Calculated properties

Crystal & Space group & Method & Band gap by HSE06 [eV] & lab value \\
\hline
orthorhombic CaEu$_{3}$Se$_{4}$ & Cmmm & HSE & 0.79 & - \\
rock-salt manganese monoxide & - & HSE & 2.90 & band gap 3.7 eV \\
tetragonal Li$_{2}$AgF$_{4}$ & I4/mmm & HSE & 2.03 & - \\
tetragonal Cr$_{2}$OsO$_{6}$ & P4$_{2}$/mnm & HSE & 0.71 & - \\
orthorhombic MnCuP & Pnma & HSE & 0.48 & - \\
LiBi2FeS5 & P2/m & HSE & 1.40 & - \\
monoclinic Li$_{5}$Fe$_{3}$O$_{8}$ & C2 & HSE & 1.38 & - \\
triclinic Ti$_{4}$Si$_{2}$O$_{11}$ & P$\bar{1}$ & HSE & 0.85 & - \\